Computed values

Formula & Space group & Case & Functional & Remark & Result \\
\hline
Zr₂TiNi₃PdAs₄ & Pm, monoclinic & - & r²SCAN & - & ΔHf -0.81 eV/atom \\
La₃Ir₂In₃ & C2/m, monoclinic & - & r²SCAN & - & La-5d N(EF) per eV per La atom 0.43; La-4f N(EF) per eV per La atom 0.074; Ir-5d N(EF) per eV per Ir atom 0.27; In-5s N(EF) per eV per In atom 0.036; In-5p N(EF) per eV per In atom 0.40 \\
Ti₂PS₂ & R3̄m, rhombohedral & - & r2SCAN+rVV10 & - & mean Bader charge on titanium atoms 1.69 e; mean Bader charge on phosphorus atoms -1.52 e; mean Bader charge on sulfur atoms -0.93 e \\
IrZn₂ & P4/mmm, tetragonal & - & r²SCAN & - & EFG Vzz (Zn) 11.5 ×10²¹ V/m²; asymmetry parameter of the electric field gradient at Zn 0.83; absolute value of the nuclear quadrupole coupling constant of zinc 33.8 MHz; maximum zinc nuclear quadrupole resonance (NQR) frequency 9.20 MHz \\
Sr2TmRuO6 & P21/c & - & r²SCAN & - & shear modulus of elasticity 78.0 GPa; tensile modulus 201 GPa; Poisson's ratio 0.29; mass per unit volume 6.71 g/cm3; bulk modulus under hydrostatic loading 157 GPa; AU 0.24 \\
Sr₂NiFeO₆ & Fm3̄m, cubic & - & r2SCAN+U & - & wavelength at the reflectance minimum 630 nm; R at the reflectance dip 21 % \\
BiInRuO₆ & P3̄1c, trigonal & - & r²SCAN & metallic, and in good metals electrons carry most of the heat & K/μ 1.79; vl 5.13 km s⁻¹; shear sound velocity 2.90 km s⁻¹; vm 3.23 km s⁻¹; characteristic Debye temperature Θ 410 K; minimum lattice thermal conductivity 1.1 W m⁻¹ K⁻¹ \\
FeCoNiGa & F4̄3m, cubic & - & r²SCAN & - & reflectivity at 450 nm 59 %; reflectivity at 550 nm 44 %; reflectivity at 633 nm 53 %; reflectivity at 650 nm 56 % \\
Y₂Zn₅Al₃ & Ibam, orthorhombic & - & r²SCAN & - & CIE L* 78; a* coordinate in CIELAB color space -1; b* 0.00; C* 1 \\
C9H7CrO3 & P-1 & - & r2SCAN+rVV10 & - & average QTAIM atomic volume of Cr 8.8 Å^3; average QTAIM atomic volume of H 6.4 Å^3; average QTAIM atomic volume of C 9.8 Å^3; average QTAIM atomic volume of O 19.8 Å^3 \\
MgGa₂S₄ & I4̄, tetragonal & - & r²SCAN & - & electron effective mass m* 0.31 m₀ \\
Sr₂ZnIrO₆ & I4/m, tetragonal & - & r²SCAN & - & Zn 3d orbital occupancy per atom 9.9; centroid of the occupied Zn 3d PDOS (E_VBM = 0) -5.04 eV; Ir 5d orbital occupancy per atom 6.0; centroid of the occupied Ir 5d PDOS (E_VBM = 0) -5.24 eV; O 2p orbital occupancy per atom 5.1; centroid of the occupied O 2p PDOS (E_VBM = 0) -2.98 eV \\
Cr₃C & Cmcm, orthorhombic & - & r²SCAN & - & volume dependence of the magnetic moment, ∂ln m/∂ln V 3.92; bulk modulus under hydrostatic loading 142 GPa \\
Rh₅AgZn₆ & Immm, orthorhombic & - & r²SCAN & - & second-order elastic constant C44 103 GPa; second-order elastic constant C55 47.6 GPa; second-order elastic constant C66 102 GPa \\
Mg2Pt3Zn & P-3m1 & - & r²SCAN & elastically unstable & second-order elastic constant C11 212 GPa; second-order elastic constant C12 151 GPa; second-order elastic constant C13 91.3 GPa; second-order elastic constant C33 274 GPa; second-order elastic constant C44 -25.1 GPa; second-order elastic constant C14 -81.2 GPa \\
CeTm4N5 & I4/m & - & r²SCAN & - & total magnetization excluding the 4f moments of thulium 0.40 μB per formula unit; magnetization excluding the Tm 4f moments 0.033 T; Fermi-level spin polarization in percent (Tm 4f moments excluded) 72 \\
Ba₁₃Sn₈Si₆P₂₂ & I4̄2m, tetragonal & recoil-free γ-ray resonance absorption by tin-119 & r2SCAN+rVV10 & - & isomeric shift of Sn referred to CaSnO₃ or SnO₂ 2.46 mm/s; QS(Sn) 1.44 mm/s; EFG Vzz (Sn) -17.1 ×10²¹ V/m²; asymmetry parameter of the electric field gradient at Sn 0.30 \\
Pd₂PtAg₂Au₂ & C2/m, monoclinic & - & r²SCAN & - & maximum ρλ over the transport axes 20.4 ×10⁻¹⁶ Ω m² \\
C₁₂H₁₂Br₂CdN₂O₂ & P1̄, triclinic & - & r2SCAN+rVV10 & - & second-order elastic constant C45 -2.0 GPa; second-order elastic constant C46 -8.1 GPa; second-order elastic constant C56 -1.2 GPa \\
Cr₃AlB₄ & Pmmm, orthorhombic & - & r²SCAN & - & g(EF) 0.20 per eV per atom \\
Y₄InAl₃ & P4/mmm, tetragonal & - & r²SCAN & - & average volume per atom 24.2 Å^3/atom \\
Mg₆Rh₂Ag & P3̄m1, trigonal & - & r²SCAN & - & wavelength at the reflectance minimum 560 nm; R at the reflectance dip 49 % \\
Cs₂PbZn₂S₄ & C2/m, monoclinic & - & r2SCAN+rVV10 shifted to the HSE06 gap & - & refractive index in the long-wavelength limit 2.33; high-frequency dielectric constant 5.41; n(589 nm) 2.46; Δn(λ → ∞) 0.107; Δn at 589 nm 0.131; threshold energy for direct absorption of 1 per micrometer 3.08 eV \\
C₁₂H₁₄AgF₆N₆Sb & C2/c, monoclinic & - & r2SCAN+rVV10 & - & average volume per atom 9.6 Å^3/atom \\